Crystal; Space group; System; Functional; Distance from Be to its nearest atom (at the core, charge -1) [Å]; Löwdin charge of Be (at the core, charge -1) [e]; Distance of its best site from the core's centre (charge -1) [Å]; Excess Voronoi volume of its best site in the clean core (charge -1) [%]
AlN; P63mc; beryllium on the aluminum sublattice at a threading screw dislocation with b = [0001], b = [0001], u = [0001], lowest-energy core of those found, linear defect density 1/(10.0 Å); r²SCAN; 1.57; 1.58; 0.9; 11.7